First-principles data

PBEsol predicts that PdNi3Si4 in Pm (-1.5% biaxial strain in the (001) plane) has a longest center-to-vertex distance in the Ni coordination polyhedron of 2.750 angstrom and a strain perpendicular to the (001) plane of 1.504 %. r2SCAN predicts that NiCrO4 in Cmcm (-0.5% uniaxial deformation along [100]) has a longest center-to-vertex distance in the Ni coordination polyhedron of 2.030 angstrom and a mean ε_trans of 0.207 %. PBE gives Ni3Fe in Pmmn ((001) plane strained biaxially by +2%) a longest center-to-vertex distance in the Ni coordination polyhedron of 2.584 angstrom and a strain perpendicular to the (001) plane of -1.557 %. PBEsol gives FeB-type YNi in Pnma a longest center-to-vertex distance in the Ni coordination polyhedron of 2.480 angstrom. PBE predicts that RuIrNiCu in Pmm2 (-0.5% uniaxial deformation along [100]) has a longest center-to-vertex distance in the Ni coordination polyhedron of 2.684 angstrom. PBE predicts that PtNi3Si4 in Cmc21 (+1.6% uniaxial deformation along [010]) has a longest center-to-vertex distance in the Ni coordination polyhedron of 2.826 angstrom and a mean ε_trans of -0.490 %. PBEsol gives IrNiSi2 in Pmm2 ((001) plane strained biaxially by -1%) a longest center-to-vertex distance in the Ni coordination polyhedron of 2.877 angstrom and a strain perpendicular to the (001) plane of 0.825 %. PBEsol predicts that CoPt3Ni2Cu6 in Pmm2 ((100) plane strained biaxially by -2.4%) has a longest center-to-vertex distance in the Ni coordination polyhedron of 2.700 angstrom and a strain perpendicular to the (100) plane of 2.843 %. PBEsol gives Ni3Sb2PCl in C2 (-3% uniaxial strain along [001]) a longest center-to-vertex distance in the Ni coordination polyhedron of 2.322 angstrom and a mean ε_trans of 1.107 %. LDA predicts that Ag5NiSn2 in Pmm2 (+1% uniaxial strain along [100]) has a longest center-to-vertex distance in the Ni coordination polyhedron of 2.933 angstrom and a mean ε_trans of -0.382 %.